compound; system; functional; remark; result
freestanding Hf₀.₅Zr₀.₅O₂ membrane with (100) faces and 8 cation layers, derived from the tetragonal P42/nmc polymorph; indexed on a 3.6 × 3.6 × 5.2 Å cell, Hf and Zr in alternate planes, with 3 × (O replaced by NH) on each face per 37 Å² cell; one-shot HSE06 on r²SCAN+rVV10 orbitals and geometries; "not checked against measurements; the bare film is only metastable; it may have no barrier to the lower form; only metastable"; formation energy per NH replacing one O of the pristine slab, using NH₃ and producing H₂O (negative if favorable) 0.818 eV
free-standing ZrO₂ slab (parent phase: antipolar orthorhombic Pbca, orientation: (100), cation layers: 6); indexed on a 10.1 × 5.3 × 5.1 Å cell, with 1 HCl taken up on each face per 27 Å² cell; LDA on r²SCAN+rVV10 geometries; "not checked against measurements; the bare film is only metastable"; E_ads per HCl on the clean slab (negative if exothermic) -2.295 eV
freestanding (100)-oriented HfO₂ thin film 6 cation layers thick, cut from the ferroelectric orthorhombic Pca2_1 phase; polar axis c, with 1 NH3 taken up on each face per 25 Å² cell; r²SCAN+rVV10; "not checked against measurements; the bare film is only metastable"; E_ads per NH₃ on the clean slab (negative if exothermic) -1.404 eV